{"compound": "V6AuAl5", "space_group": "Immm, no. 71", "method": "r2SCAN", "V-site μ_spin magnitude (incl. SOC) [μ_B]": 1.75}
{"compound": "AcScPd2Ga2", "space_group": "P-3m1, no. 164", "method": "r2SCAN", "N(E_F) with SOC [per eV per atom]": 0.65}
{"compound": "AgGa3(BO3)4", "space_group": "R32, no. 155", "method": "r2SCAN", "plasma frequency [eV]": 0.53, "RMS Fermi velocity [×10⁵ m/s]": 1.02, "ρλ [×10⁻¹⁶ Ω m²]": 200, "minimum unscreened plasma frequency [eV]": 0.44, "ω_p,max [eV]": 0.67, "ρλ product along the best axis [×10⁻¹⁶ Ω m²]": 133}
{"compound": "YAg6Zn6", "space_group": "Immm, no. 71", "method": "r2SCAN", "shortest Zn–Zn distance [Å]": 2.55, "minimum silver–zinc bond distance d_min [Å]": 2.68, "shortest Ag–Ag distance [Å]": 2.77, "minimum yttrium–silver bond distance d_min [Å]": 3.13}
{"compound": "Cs3Pb2NpS6", "space_group": "C2/m, no. 12", "method": "r²SCAN+rVV10", "electron effective mass for density of states calculations [m_e]": 9.4, "effective conduction band density of states (300 K) [cm^-3]": 7.2e+20, "energy distance to the next-lowest conduction band with the same spin orientation [eV]": 0.00, "hole effective mass m_p* [m_e]": 2.3, "hole DOS effective mass [m_e]": 4.0, "300 K effective density of valence-band states N_V [cm^-3]": 2e+20}
{"compound": "FePt2Ag", "space_group": "R-3m, no. 166", "method": "r2SCAN", "Fermi-level density of states [per eV per atom]": 0.55}
{"compound": "YMo2Fe2", "space_group": "I4/mmm, no. 139", "method": "r2SCAN", "Y 4d partial density of states at the Fermi level per eV per Y atom": 0.52, "Mo 4d partial density of states at the Fermi level per eV per Mo atom": 0.76, "Fe 3d partial density of states at the Fermi level per eV per Fe atom": 0.60}
{"compound": "C28H24O4S4", "space_group": "P-1, no. 2", "method": "r²SCAN+rVV10", "average net Bader charge per C atom [e]": 0.07, "average net Bader charge per H atom [e]": 0.10, "average net Bader charge per O atom [e]": -1.18, "average net Bader charge per S atom [e]": 0.13}
{"compound": "Li5NBr2", "space_group": "Immm", "method": "r2SCAN", "conduction-band effective mass along a [m_e]": 0.36, "electron m* (∥ b) [m_e]": 0.38, "electron effective mass along c [m_e]": 0.43}
{"compound": "Rh5Be7", "space_group": "Immm", "method": "r2SCAN", "average volume per atom [Å^3/atom]": 10.2}
{"compound": "Ca2FeAgN", "space_group": "P4/mmm, no. 123", "method": "r2SCAN", "Fe 3d orbital occupancy per atom": 6.6, "normalized first moment of the occupied Fe 3d projected density of states about E_F [eV]": -2.68, "Ag 4d orbital occupancy per atom": 9.9, "normalized first moment of the occupied Ag 4d projected density of states about E_F [eV]": -5.20, "N 2p orbital occupancy per atom": 4.6, "normalized first moment of the occupied N 2p projected density of states about E_F [eV]": -4.03}
{"compound": "Ta2V3Mo3", "space_group": "Immm", "method": "r2SCAN", "product of resistivity and electron mean free path along the least favourable axis [×10⁻¹⁶ Ω m²]": 8.61}